- Cs2AlGaC4O12 (P-1): DFT (LDA) (remark: doubtful: it includes the strain energy of another functional's geometry) E_form -2.08 eV atom⁻¹
- YNi2Ge (No. 194): DFT-r2SCAN E_form -0.61 eV atom⁻¹
- BaSrLaTaO6 (No. 8): DFT (LDA) (remark: doubtful: it includes the strain energy of another functional's geometry) E_form -3.41 eV atom⁻¹
- Y3Sc2AlIn2N8 (P2/m): DFT-PBEsol E_form -1.25 eV atom⁻¹
- Zr3Se4 (No. 12): DFT-PBEsol E_form -1.39 eV atom⁻¹
- TaVCuPtPd12 (No. 71): PET-OMAD-S (machine-learned potential) E_form -0.27 eV atom⁻¹
- MgHg2S3 (No. 36): DFT-HSE06 E_form -0.69 eV atom⁻¹
- ferric selenide (Fe2Se3) (No. 167): DFT-PBEsol E_form -0.34 eV atom⁻¹
- Mg4Sn3 (No. 71): r2SCAN+SOC (remark: doubtful: it includes the strain energy of another functional's geometry) E_form -0.08 eV atom⁻¹
- AgTlO2 (No. 166): SevenNet-l3i5 (machine-learned potential) E_form -0.48 eV atom⁻¹
- InAl4As4Sb (No. 160): DFT-r2SCAN E_form -0.48 eV atom⁻¹
- LiVTiSe4 (No. 8): DFT-r2SCAN (remark: doubtful: it includes the strain energy of another functional's geometry) E_form -1.22 eV atom⁻¹
- Sc2Al3Si2 (C2/m): DFT-r2SCAN E_form -0.55 eV atom⁻¹
- CsK2OCl (No. 127): DFT-r2SCAN E_form -1.55 eV atom⁻¹
- LiBaGaP2 (No. 12): GAM (remark: doubtful: it includes the strain energy of another functional's geometry) E_form -0.50 eV atom⁻¹
- Ta2WB2 (No. 127): PET-OMat-S (machine-learned potential) E_form -0.66 eV atom⁻¹
- Ta4Nb5 (I4/mmm): SOGGA (remark: doubtful: it includes the strain energy of another functional's geometry) E_form 0.01 eV atom⁻¹
- Ti4Pd2SiGe3 (No. 38): DFT-PBEsol E_form -0.73 eV atom⁻¹
- W2N3 (P63/mmc): vdW-DF3-opt2 E_form -0.28 eV atom⁻¹
- La3Fe2N3P2 (I4/mmm): DFT (LDA) (remark: doubtful: it includes the strain energy of another functional's geometry) E_form -1.43 eV atom⁻¹
- VCr4Al (No. 123): DFT-r2SCAN (remark: doubtful: it includes the strain energy of another functional's geometry) E_form 0.00 eV atom⁻¹
- cadmium metaniobate (CdNb2O6) (No. 12): DFT-r2SCAN E_form -2.64 eV atom⁻¹
- ZrTiB (No. 8): mBEEF E_form -0.43 eV atom⁻¹
- Mn2Ga5 (No. 127): DFT-HSE06 (remark: doubtful: it includes the strain energy of another functional's geometry) E_form -0.03 eV atom⁻¹
- RuBiO4 (Cmcm): rSCAN (remark: doubtful: it includes the strain energy of another functional's geometry) E_form -1.19 eV atom⁻¹
- Ag2Sn3SiAs6 (No. 1): DFT-r2SCAN E_form -0.04 eV atom⁻¹
- Pd6SnTe2 (P-62m): DFT-PBEsol E_form -0.36 eV atom⁻¹
- montroydite (HgO) (Pnma): RPA@r2SCAN E_form -0.41 eV atom⁻¹ [measured: formation enthalpy = -90.83 kJ/mol (montroydite (red, orthorhombic), 298.15 K)]
- In4HgTe3 (No. 13): DFT-r2SCAN E_form -0.30 eV atom⁻¹
- Hf3V2S10 (No. 12), nanosheet, 1L nanosheet: rVV10 E_form -1.28 eV atom⁻¹
- Cd4IBr7 (No. 6): rVV10 (remark: doubtful: it relaxed to a cell whose proportions differ from the given one's by over 8%) E_form -1.10 eV atom⁻¹
- NbSnS2Se2 (No. 12): DFT-r2SCAN (remark: doubtful: it includes the strain energy of another functional's geometry) E_form -0.70 eV atom⁻¹